Task: estimate the rev-vdW-DF2 on r²SCAN+rVV10 geometries result for the reaction Si-Si + HCl → Si-Cl + H-Si of one molecule with one Si-Si bond in amorphous SiC:H dielectric whose H atomic fraction is 42% (represented by Si40C44H60) (at one 2.39 Å bond picked as typical, with the attacked Si bonded to 2 C and 2 Si, and the leaving Si to 1 H, 2 C and 1 Si at angles of 98°, 116° and 116° to the bond) (remark: barely checked against measurements; the glass is a bond-switching model; probably about 0.2 eV too low, to judge by coupled cluster on molecules).
Answer: saddle-point energy (isolated molecule + pristine glass taken as zero) 1.24 eV and activation energy relative to the molecule's lowest-energy state next to the bond 0.94 eV

Task: estimate the optB88-vdW//r²SCAN+rVV10 result for the reaction [C4H10O3P]H* + HfCl4 → [C4H10O3P]HfCl3* + HCl at a full inhibitor layer of butylphosphonic acid (bound by BuPO3H2 → PC4H10O3* + ½ H2; 5.4 per nm²) on W(110) (clean surface) (A = 1.48 nm² per cell) (remark: not checked against measurements; from a constrained structure, not a true saddle).
Answer: transition-state energy referenced to the reactants at infinite separation 2.66 eV and ETS − EIS, with the adsorbed state as initial state (IS) 3.24 eV

Task: estimate the ωB97M-V//r²SCAN+rVV10 result for the reaction O-H* + HfCp2Cl2 → O-Hf(C5H5)2Cl* + HCl (HfCp2Cl2 = dichlorobis(cyclopentadienyl)hafnium) on amorphous SiO2 with 4.1×10¹⁴ OH/cm² (A = 1.45 nm² per cell) (remark: r2SCAN+rVV10 missed its lab check on barriers; a lower path may exist; one patch of a glass that a learned potential made; the slab has a lower form).
Answer: transition-state energy referenced to the reactants at infinite separation -0.43 eV

Task: estimate the PBE0-D3(BJ) on r²SCAN+rVV10 geometries result for the reaction Si-O + HCl → Si-Cl + H-O of one molecule with one Si-O bond in non-crystalline Si2N2O (site-averaged over 2 representative bonds) (remark: barely checked against measurements; a learned potential made the glass; probably about 0.2 eV too low, to judge by coupled cluster on molecules; many such bonds gave no path; the molecule may have easier ways to react; at some sites the attacked bond doesn't fully break).
Answer: saddle-point energy (isolated molecule + pristine glass taken as zero) 2.93 eV and activation energy relative to the molecule's lowest-energy state next to the bond 2.06 eV

Task: estimate the r²SCAN+rVV10 result for the reaction O-H* + MoCl5 → O-MoCl4* + HCl at a full inhibitor layer of (dimethylamino)trimethylsilane (bound by SiMe3(NMe2) + H* → SiC3H9* + C2H7N; 2.0 per nm²) on β-Si3N4(0001) with surface group densities of 6.0 nm⁻² (OH) and 6.0 nm⁻² (NH) (A = 1.50 nm² per cell) (remark: not checked against measurements; from a constrained structure, not a true saddle; the slab has a lower form).
Answer: transition-state energy referenced to the reactants at infinite separation 1.41 eV, ETS − EIS, with the adsorbed state as initial state (IS) 1.85 eV and ΔE‡ shift of the TS level by the inhibitor (inhibited − uninhibited, best site on each) 1.36 eV

Q: What does rev-vdW-DF2 on r²SCAN+rVV10 geometries give for the reaction Hf-O + H2O → Hf-OH + H-O of one molecule with one Hf-O bond in non-crystalline Hf2Si2O5N2 (for one 1.96 Å Hf–O bond selected for low product energy, attacked Hf coordinated by 6 O, leaving O by 2 Hf, Hf–O–Hf angle 147°) (remark: barely checked against measurements; a learned potential made the glass; other bonds change too; probably about 0.2 eV too low, to judge by coupled cluster on molecules; the search is unsure in glasses with a metal; the attacked bond doesn't fully break)?
A: The saddle-point energy (isolated molecule + pristine glass taken as zero) is -0.47 eV and the activation energy relative to the molecule's lowest-energy state next to the bond is 1.16 eV.

Q: What does rev-vdW-DF2 on r²SCAN+rVV10 geometries give for the reaction Al-O + NH3 → Al-NH2 + H-O of one molecule with one Al-O bond in amorphous Al2O3 (at one 1.88 Å bond picked for a low transition state, with the attacked Al bonded to 5 O, and the leaving O to 3 Al at angles of 94° and 131° to the bond) (remark: barely checked against measurements; a learned potential made the glass; other bonds change too; probably about 0.2 eV too low, to judge by coupled cluster on molecules; the search is unsure in glasses with a metal; the attacked bond doesn't fully break)?
A: The saddle-point energy (isolated molecule + pristine glass taken as zero) is 0.61 eV.

Q: What does HSE06-D3(BJ)//r²SCAN+rVV10 give for the reaction O-H* + HfCl4 → O-HfCl3* + HCl at a full inhibitor layer of bis(dimethylamino)dimethylsilane (bound by SiMe2(NMe2)2 + H* → SiC4H12N* + C2H7N; 2.3 per nm²), less one molecule per cell, on hydroxylated ZrO2(-111) in the monoclinic phase, with 4.5 bridging OH/nm² (A = 1.33 nm² per cell) (remark: not checked against measurements)?
A: The transition-state energy referenced to the reactants at infinite separation is -2.52 eV, the ETS − EIS, with the adsorbed state as initial state (IS) is 1.09 eV, the ΔE‡ shift of the TS level by the inhibitor (inhibited − uninhibited, best site on each) is 0.29 eV, the reaction energy before product desorption, relative to the separated reactants is -2.89 eV and the reaction energy including product desorption, relative to the separated reactants is -2.51 eV.

Task: estimate the rev-vdW-DF2//r²SCAN+rVV10 result for the reaction Ru(tmm)(CO)3 → Ru(tmm)(CO)2* + CO* (Ru(tmm)(CO)3 = tricarbonyl(trimethylenemethane)ruthenium) at a full inhibitor layer of aniline (bound by aniline → C6H6N* + ½ H2; 4.5 per nm²) on clean TiN(100) (A = 1.78 nm² per cell) (remark: not checked against measurements; from a constrained structure, not a true saddle; its electronic state is in doubt; the inhibitors move aside, over an unknown barrier).
Answer: transition-state energy referenced to the reactants at infinite separation 4.65 eV, ETS − EIS, with the adsorbed state as initial state (IS) 5.00 eV and ΔE‡ shift of the TS level by the inhibitor (inhibited − uninhibited, best site on each) 4.95 eV

Task: estimate the optB88-vdW//r²SCAN+rVV10 result for the reaction [C4H9S]* + MoOF4 → F* + [C4H9S]MoOF3* at a full inhibitor layer of butanethiol (bound by BuSH → C4H9S* + ½ H2; 5.9 per nm²) on Mo(110) (clean surface) (A = 1.54 nm² per cell) (remark: not checked against measurements; from a constrained structure, not a true saddle; the top may be a constrained point on the way into the layer).
Answer: transition-state energy referenced to the reactants at infinite separation 0.21 eV

Q: What does r²SCAN+rVV10 give for the reaction MoCl5 → MoCl4* + Cl* at a full inhibitor layer of butylphosphonic acid (bound by BuPO3H2 → PC4H10O3* + ½ H2; 5.7 per nm²), less one molecule per cell, on Ru(0001) (clean surface) (A = 1.57 nm² per cell) (remark: not checked against measurements; from a constrained structure, not a true saddle; includes a rearrangement of the surface; other bonds change too; the inhibitors move aside, over an unknown barrier; the reference layer relaxed to a lower form; the top may be a constrained point on the way into the layer)?
A: The transition-state energy referenced to the reactants at infinite separation is -0.17 eV and the ΔE‡ shift of the TS level by the inhibitor (inhibited − uninhibited, best site on each) is 5.65 eV.

Q: What does r²SCAN+rVV10 give for the reaction O-[C5H13O2Si]* + MoO2Cl2 → O-MoOCl2(O[C5H13O2Si])* at a full inhibitor layer of trimethoxy(propyl)silane (bound by Si(nPr)(OMe)3 + H* → SiC5H13O2* + CH4O; 2.0 per nm²) on amorphous TiO2 with 4.1 OH per nm² (1.46 nm² cell) (remark: not checked against measurements; an unconfirmed saddle; one patch of a glass that a learned potential made)?
A: The transition-state energy referenced to the reactants at infinite separation is 0.54 eV and the ETS − EIS, with the adsorbed state as initial state (IS) is 1.87 eV.